Computed values

potassium hexafluoroplumbate(IV) (K₂PbF₆) in P3̄m1
functional: r2SCAN+rVV10
net moment: 0.00 μB/atom

Ho₂RuPt in Immm
functional: r²SCAN
remark: 4f moments left out
net moment: 0.00 μB/atom

ZrTe2Se in P21/m
functional: r2SCAN+rVV10
net moment: 0.00 μB/atom

Y₂BiO₄I in P4/mmm
functional: r²SCAN
net moment: 0.00 μB/atom

Zn₂GaSe₃Br in Pm
functional: r2SCAN+rVV10
net moment: 0.00 μB/atom

Ni₅Al in P2/m
functional: r²SCAN
remark: the magnetic order is undecided
net moment: 0.00 μB/atom

NdNiRuSbAs in P4/nmm
functional: r²SCAN
remark: 4f moments left out
net moment: 0.00 μB/atom

La₂TeS₂ in Pnma
functional: r²SCAN
net moment: 0.00 μB/atom

Sb₂Te₅O₁₆F₈ in P1̄
functional: r2SCAN+rVV10
net moment: 0.00 μB/atom

CsBa₂PtAu₂ in Cmcm
functional: PBE
net moment: 0.00 μB/atom

RaBaO₂ in P3̄m1
functional: r²SCAN
net moment: 0.00 μB/atom

Sr₂BiF in P4/mmm
functional: r2SCAN+rVV10
net moment: 0.00 μB/atom

ScCu₄Al₆Si₂H in Imm2
functional: r²SCAN
net moment: 0.00 μB/atom

CdGa₂Se₂S₂ in Fmm2
functional: HSE06+D3
net moment: 0.00 μB/atom

CoRhO₃ in Pna2₁
functional: r²SCAN
net moment: 0.00 μB/atom

CsPaF6 in Cmme
functional: r²SCAN
net moment: 0.00 μB/atom